First-principles data

- monoclinic HfO2, Nb(Hf) defect, defect charge of +1: r2SCAN + T-matrix (remark: not checked against measurements; the defect's scattering is probably a little low; a charged defect's resonance can depend on the cell's size; the host's anharmonic force constants fit less well than usual) minimum resonant phonon-scattering frequency, sharp or broad, from the phase shifts δ(ω) 6.4 THz
- wurtzite GaN [No. 186], O(N)–v(Ga), net magnetization 2 μB (q = 0), 1 μB (q = -1): DD-r2SCAN (remark: the spin is unsure; the carrier changes its orbital on the way; from an extrapolated curve; such barriers missed their lab check, and real ones can be far lower) electron capture barrier Eb (classical, CCD, initial charge state q = 0) 0.75 eV
- H2O2(aq) oxidation of the Si–C bond of the SiC or SiCO cluster model Si(OH)2F–CH2SiH3, 3 extra explicit H2O, [etchant] = 1 M, multistep oxidation pathway: LC-ωPBE-D3(BJ)/SMD//B3LYP-D4 (remark: this method missed its lab check) Gibbs energy of activation at 25 °C taken as the largest increase from the reactants or any preceding minimum 167.9 kJ mol⁻¹, log10 k (Eyring, per bond, k in s⁻¹, 25 °C, 1 M etchant) -16.6
- first transition state in the aqueous oxidation of the Si-Si bond of SiH(SiH3)F-SiH3 (a cluster model of silicon) by peracetic acid with HF, 3 further explicit waters, etchant at 1 mol/L, its parts already together, multistep oxidation; at this point: Si-O forms and H transfer: ωB97M-V/SMD//B3LYP-D4 WBI(Si–Si_leaving) 0.97, IAO atomic charge at the Si centre 0.72 e, q_IAO(leaving Si) 0.36 e, Si-O Wiberg bond order (forming bond) 0.24